compound & symmetry & system & method & remark & density of states within about 0.4 eV of the Fermi level [states/eV per atom] \\
\hline
TaWS2Te2 & P3m1, no. 156 & (0001)-plane biaxial strain: -3.6% & OFR2 & doubtful: the average over energy may be far from the value at the Fermi level itself, and can even change the other way & 0.512 \\
RhSn4 & P3121, no. 152 & under 1.5 GPa pressure & r2SCAN & - & 0.281 \\